PBE+D3(BJ) run on W2MoReTe8 in Pm, +1.6% uniaxial strain along [100] finished: unit cell dimension a = 6.396 Å, unit cell dimension b = 3.434 Å, lattice parameter c = 13.53 Å, density ρ = 9.381 g/cm^3, average distance from each atom to its closest neighbor = 2.720 Å, shortest bond length from W to its first coordination sphere = 2.706 Å
DFT (PBEsol) run on V2TiHfO8 in Pm, biaxially strained by -3% in the (001) plane finished: unit cell dimension a = 5.684 Å, unit cell dimension b = 3.684 Å, lattice parameter c = 9.285 Å, density ρ = 3.897 g/cm^3, average distance from each atom to its closest neighbor = 1.821 Å, shortest bond length from Hf to its first coordination sphere = 1.911 Å
DFT (PBEsol) run on HfTi2CN2 in I4mm finished: unit cell dimension a = 3.069 Å, lattice parameter c = 13.14 Å, density ρ = 8.434 g/cm^3, average distance from each atom to its closest neighbor = 2.103 Å, shortest bond length from Hf to its first coordination sphere = 2.170 Å, maximum first-shell Hf–neighbour separation r_max = 2.229 Å
DFT (PBEsol) run on SnBa3S5 in I4/mcm, biaxially strained by +1% in the (001) plane finished: unit cell dimension a = 8.441 Å, lattice parameter c = 14.24 Å, density ρ = 4.523 g/cm^3, average distance from each atom to its closest neighbor = 2.730 Å, shortest bond length from Sn to its first coordination sphere = 2.363 Å, maximum first-shell Sn–neighbour separation r_max = 2.363 Å